DFT results

Calculations on Fe3Al4 [C2/m] with PET-OMat-S (machine-learned potential) yield a shear modulus (VRH average) of 69.60 GPa, a Hill-averaged Young's modulus of 176.4 GPa, a VRH Poisson's ratio of 0.268, a polycrystalline longitudinal sound velocity of 6.723 km s⁻¹, a polycrystalline transverse sound velocity of 3.787 km s⁻¹ and a θD from elastic constants of 527.2 K.
With SevenNet-0 (machine-learned potential), we obtain for TlSbTeO₆ [P312] a shear modulus (VRH average) of 23.05 GPa, a Hill-averaged Young's modulus of 59.80 GPa, a second-order elastic constant C11 of 141.9 GPa, a second-order elastic constant C12 of 70.05 GPa, a second-order elastic constant C13 of 19.39 GPa and a second-order elastic constant C33 of 42.72 GPa.
Calculations on SrBaNaO₆At [F4̄3m] with DFT-HSE06 yield a shear modulus (VRH average) of 34.18 GPa, a Hill-averaged Young's modulus of 89.91 GPa, a VRH Poisson's ratio of 0.315, a polycrystalline longitudinal sound velocity of 4.517 km s⁻¹, a polycrystalline transverse sound velocity of 2.347 km s⁻¹ and a θD from elastic constants of 318.3 K.
Calculations on Mg₄SeSTe₂ [I4̄] with PET-OMat-S (machine-learned potential) yield a shear modulus (VRH average) of 13.69 GPa, a Hill-averaged Young's modulus of 36.82 GPa, a max. Γ phonon freq. (computed cell) of 302.5 cm^-1, an energy relative to the composition-weighted average of Mg₂SeTe and Mg₂STe in their I4̄2d forms of 1.171 meV per atom, a VRH Poisson's ratio of 0.345 and a polycrystalline longitudinal sound velocity of 4.202 km s⁻¹.